We ran RPBE on interstitial B at the Σ3 (112)[1-10] symmetric tilt grain boundary in fluorite CoSi2 (0.96 solute atoms per nm²) (remark: not checked against measurements) and found that its minimum E_seg with respect to an equivalent bulk CoSi₂ site (negative if bound) is -1.41 eV.